First-principles data

| Crystal | Space group | System | Method | Remark | Result |
|---|---|---|---|---|---|
| Fe3CoNi8 | Cmmm | neutral Fe vacancy (next to 1 Co and 11 Ni), 24-atom cell | r2SCAN meta-GGA | - | average outward displacement of the defect's nearest neighbors -0.028 Å; greatest distance moved by any host atom 0.097 Å |
| monoclinic ordered Mg0.5Cd0.5S0.75Se0.25 | Cm, no. 8 | - | r2SCAN+D3(BJ)-ATM | - | formation energy from the elements -1.24 eV atom⁻¹ |
| WSSe | P-6m2 | Bi substituting for Se, 12.5% Bi | HSE12 | doubtful: a missing or small moment may come from starting with too little spin, or none | total magnetic moment per cell 0.000 Bohr magnetons; maximum spin magnetic moment on a single atom 0.000 Bohr magnetons |
| NbW2Mo2S10 | - | neutral S vacancy (next to 2 Mo and 1 W) in a sheet, 30-atom cell, from the pure elements | SevenNet-l3i5 (machine-learned potential) | - | energy of formation 2.38 eV |
| CaNiAsN | P4/nmm | - | rev-vdW-DF2 | - | DOS within ~0.4 eV of E_F 0.380 states/eV per atom |
| MgCdTe2 | Pmm2 | Bi substituting for Te (site 6 of 6), 8.33% Bi | HSE06 hybrid DFT | - | calculated HOMO-LUMO gap 0.000 eV |
| Co2Pt2Ni3 | I4/mmm | - | PET-OMat-S (machine-learned potential) | - | elastic stiffness c44 104.6 GPa; Hill-averaged Poisson ratio 0.325; longitudinal acoustic velocity (polycrystalline average) 4.943 km/s; shear sound speed (polycrystalline) 2.515 km/s; Debye temperature from elastic constants 362.9 K |
| stetindite (CeSiO4) | - | - | HSE06 hybrid DFT | - | calculated lowest direct bandgap 3.378 eV |
| TaPt12Al3 | P4/mmm | neutral Ta-on-Al antisite (site 1 of 2), 32-atom cell | r2SCAN meta-GGA | - | DOS within ~0.4 eV of E_F 0.355 states/eV per atom |
| MgZn2O3 | P-3m1 | neutral Mg vacancy, 24-atom cell | DFT-LDA | doubtful | total magnetic moment per cell 0.343 Bohr magnetons; maximum spin magnetic moment on a single atom 0.046 Bohr magnetons |
| orthorhombic Y5Co2Cu | Fmmm, no. 69 | - | HSE06 hybrid DFT | - | DOS within ~0.4 eV of E_F 0.736 states/eV per atom |
| trigonal MoVSe2Te2 | P3m1, no. 156 | - | HSE06 hybrid DFT | - | DOS within ~0.4 eV of E_F 0.092 states/eV per atom; spin polarization near the Fermi level 71.98 %; maximum spin magnetic moment on a single atom 1.310 Bohr magnetons |
| (11-20) rhombohedral Hf6InN surface | R-3, no. 148 | film thickness 12.6 Å | r2SCAN+SOC | doubtful: it includes the strain energy of another functional's geometry | surface energy γ 2.11 J/m^2 |
| rhombohedral CaFe2BiO6 | R3, no. 146 | Ru substitutional on Fe (Ru_Fe) (site 2 of 2), 1-in-8 replacement | r2SCAN meta-GGA | - | DOS within ~0.4 eV of E_F 0.182 states/eV per atom; spin polarization near the Fermi level 3.48 %; maximum spin magnetic moment on a single atom 3.854 Bohr magnetons |
| (110) tetragonal Cu2Al5 surface | I4/mmm, no. 139 | film thickness 9.9 Å | MACE-MPA-0 (machine-learned potential) | - | surface energy γ 1.04 J/m^2 |
| (001) tetragonal La2IrRhB2N2 surface | P-4m2, no. 115 | film thickness 22.5 Å | DFT (PBEsol) | - | surface energy γ 1.05 J/m^2 |
| (11-20) rhombohedral HgInPSe surface | R3m, no. 160 | film thickness 6.3 Å | HISS | - | calculated band-gap energy 2.01 eV |
| orthorhombic ZrPd3Ge2 | Pmc21, no. 26 | Hf substitutional on Zr (Hf_Zr), 1-in-4 replacement | optB88-vdW | doubtful: it includes the strain energy of another functional's geometry | energy of substitution 0.15 eV |
| hexagonal Ag4Zn3 | P6/mmm, no. 191 | Au substitutional on Ag (Au_Ag) (14-fold site), dopant: Au, 25% | DFT (PBEsol) | doubtful: the cells may differ in a second way, such as a distortion that only some of them made, so their differences needn't come from the stated change | DOS within ~0.4 eV of E_F 0.308 states/eV per atom |
| triclinic Mg3Zn3S2Te4 | P1, no. 1 | - | HSE06 hybrid DFT | - | calculated largest gap near E_F 2.209 eV; calculated HOMO-LUMO gap 2.209 eV |
| Cu3AgP4Se4 | Pm | - | HSE06 hybrid DFT | doubtful: it includes the strain energy of another functional's geometry | CuPSe–AgPSe mixing energy (Pnma endmembers as reference) 8.735 meV atom⁻¹ |
| tetragonal Nb5Si3 | I4/mcm, no. 140 | Sc substitutional on Nb (Sc_Nb) (site 3 of 3), dopant: Sc, 5% | DFT (PBEsol) | - | DOS within ~0.4 eV of E_F 0.391 states/eV per atom |
| trigonal Zr6TiBi2 | P31m, no. 157 | neutral Bi monovacancy (V_Bi), 27-site supercell, all Δμ = 0 relative to the elemental phases | PET-MAD-S 1.6 (machine-learned potential) | - | energy of formation 3.53 eV |
| Ti6Ge2Si | P31m | Sb substituting for Si, 1 in 6 | r2SCAN meta-GGA | - | lattice parameter along the a axis 6.906 Å; lattice parameter c 3.538 Å; doped-site bond distance d_avg, averaged over the 9 nearest neighbours 2.690 Å; relative change in volume per atom 1.181 % |
| (010) monoclinic YScFe2CGe2 surface | Cm, no. 8 | film thickness 5.8 Å | DFT (PBEsol) | - | average nearest-neighbor distance 2.088 Å; slab thickness d between the centres of the outermost atoms 4.105 Å; minimum nearest-neighbour distance 1.718 Å |
| UBi2O6 | P-3m1 | (11-20) surface, 3.9 Å film | DFT (PBEsol) | - | surface energy γ 0.28 J/m^2 |
| tetragonal AgIn3P2Se2 | P-4m2, no. 115 | Tl substitutional on In (Tl_In) (next to 4 P), 1-in-12 replacement | optB88-vdW | doubtful: it includes the strain energy of another functional's geometry | energy of substitution 0.97 eV |
| (11-20) hexagonal Zr4RuAlC2 surface | P-6m2, no. 187 | film thickness 6.5 Å | PBEsol+DMFT | - | maximum dynamically screened moment of a d shell in the paramagnetic state 0.116 Bohr magnetons; largest equal-time local magnetic moment of any d shell 1.530 Bohr magnetons; QP mass enhancement 1.030 |
| tetragonal LaRuIrGa2 | I-4m2, no. 119 | - | OFR2 | - | DOS within ~0.2 eV of E_F 0.415 states/eV per atom |
| orthorhombic Hf2MoPtSi2 | Pmc21, no. 26 | Ga substitutional on Si (Ga_Si) (site 1 of 2), 1-in-8 replacement | mBEEF | - | DOS within ~0.4 eV of E_F 0.610 states/eV per atom |
| hexagonal TiO | P-62m, no. 189 | Pb substitutional on Ti (Pb_Ti) (3-fold site), 1-in-18 replacement | DFT (PBEsol) | - | energy of substitution 4.81 eV |
| monoclinic Ba2ZnNAs | P21/m, no. 11 | neutral interstitial N (N_i), 30 atoms per supercell | HSE06 hybrid DFT | - | calculated largest gap near E_F 1.163 eV; calculated HOMO-LUMO gap 1.163 eV; total magnetic moment per cell 1 Bohr magnetons; maximum spin magnetic moment on a single atom 0.218 Bohr magnetons |